DFT results

revPBE gives SnSiC₂ (space group P6₃mc) a harmonic mean of the directional hole effective masses of 0.521 m_e.
r2SCAN+rVV10 gives Sc2InGaO6 (space group R3) (+1.5% biaxial strain in the (0001) plane, other dimensions held) (remark: doubtful) a harmonic mean of the directional hole effective masses of 2.413 m_e.
optB88-vdW predicts that Al₈Se₅S₃ (space group Pm) (+1.6% isotropic strain within the (001) plane) has a harmonic mean of the directional hole effective masses of 0.461 m_e.
PBE+D3(BJ) gives Al2AsSb (space group P3m1) a harmonic mean of the directional hole effective masses of 0.236 m_e.